Compound	Case	Functional	Remark	Ejection angle from the surface normal as the HfF3O clears the surface [deg]	in-plane centre-of-mass kinetic energy of the HfF3O group as it comes free [eV]	Rotation-vibration kinetic energy of the HfF3O fragment as it breaks free of the surface [eV]	Ek(slab) when the HfF3O gets clear of the surface [eV]	Maximum atomic displacement in the slab as the HfF3O clears the surface [Å]
non-crystalline HfO2 bearing 6.7 OH nm⁻², then with F in place of OH at 6.7 nm⁻²	recoil ejection of HfF from the surface, kick along the outward normal to the group HfF as a whole with ligands that it shared with its neighbours, which has 4 Hf-O, 2 Hf-F and 1 F-Hf bonds to the surface and whose Hf lies 3.49 Å below the highest atom, 1.19 nm² cell at 0 K, one trajectory after a recoil of 25.7 eV	r2SCAN molecular dynamics	a learned potential made the glass	21	0.41	1.74	4.54	2.67